Computed values

Formula; Symmetry; Case; Theory; Adsorption energy of CO in the RPA [eV]
ScIr7; Fm-3m; (111) surface plane; RPA, on RPBE's structures; -1.80
Pr2Pt6Ga; C2/m; (001) surface plane; RPA, on RPBE's structures; -0.58
YB6 (yttrium hexaboride); Pm-3m; (111) surface plane; RPA, on RPBE's structures; -0.68
Y2CuTe; Cmcm; (010) surface plane, sites: 1; RPA, on RPBE's structures; -0.45
Sc2AgTe; Cmcm; (010) surface plane; RPA, on RPBE's structures; -0.43
TiWC2; R-3m; (10-14) surface plane; RPA, on RPBE's structures; -0.70
rock-salt hafnium carbide; Fm-3m; (100) surface plane; RPA, on RPBE's structures; -0.66
Ru2Be2Ga; I4/mmm; (001) surface plane, sites: 2; RPA, on RPBE's structures; -1.56
RuIr; P-6m2; (0001) surface plane; RPA, on RPBE's structures; -1.63